Calculated properties

The recoil ejection of F from the surface of fluorinated Al2O3(0001) (α phase) with bridging F at 15.3 per nm² (kick 50° from the outward normal at a random open azimuth to the F atom, which has 2 F-Al bonds to the surface and is outermost, 1.37 nm² cell at 0 K, one trajectory after a recoil of 13.18 eV) was studied in r2SCAN molecular dynamics, where its kinetic energy of F along the surface normal at t = 67.16 fs equals 1.32 eV.